Computed values

Formula & Space group & Theory & V/N [Å^3/atom] \\
\hline
C4 Hf3 V1 & Pmmm, no. 47 & GGA-PBEsol & 11 \\
Ag2 Hg1 S2 Se2 Sn1 & C2, no. 5 & HSE06 & 27 \\
Al4 N1 P3 & P4̄3m, no. 215 & GGA-PBEsol & 17 \\
Cu1 Nb1 Pt1 & P6̄m2, no. 187 & HSE06 & 15 \\